| Compound | Symmetry | System | Theory | ΔE_sub [eV] |
|---|---|---|---|---|
| rutile VO2 | P42/mnm | N substituting for O, 1 in 16 | PBEsol | 3.1 |